First-principles data

ZrSnF6 (Cmce), without spin polarization by r2SCAN+rVV10 → ΔE_f -3.40 eV/atom
Hf3N4 (C2/m) by r2SCAN → ΔE_f -1.85 eV/atom
Li4MoO4 (Cmcm) by r2SCAN → ΔE_f -2.01 eV/atom
SrSn2Se5 (P21/m) by r2SCAN → ΔE_f -0.84 eV/atom
RhVO4 (Cmcm) by r2SCAN → ΔE_f -1.86 eV/atom
Li3Ta4S8 (P-3m1) by r2SCAN+rVV10 → ΔE_f -1.42 eV/atom
MoCu6 (P6/mcc) by r2SCAN → ΔE_f 0.17 eV/atom
ZrWS5 (P21/m) by r2SCAN+rVV10 → ΔE_f -1.09 eV/atom
TaVGe2 (Pnnm) by r2SCAN → ΔE_f -0.25 eV/atom
CuSi3 (C2/m) by r2SCAN → ΔE_f 0.02 eV/atom
TlRhO3 (Pnma) by r2SCAN → ΔE_f -0.85 eV/atom
Ti3Nb2Mn6Al (P-3m1) by PBEsol → ΔE_f -0.21 eV/atom
In2SiTe5 (P-3m1) by r2SCAN+rVV10 → ΔE_f -0.13 eV/atom
La3ZrN4 (R-3m) by r2SCAN → ΔE_f -1.58 eV/atom
ordered Zr0.5Ti0.5Zn2 (F-43m) by r2SCAN → ΔE_f -0.34 eV/atom
CuWO3 (Cmmm), without spin polarization by r2SCAN → ΔE_f -1.76 eV/atom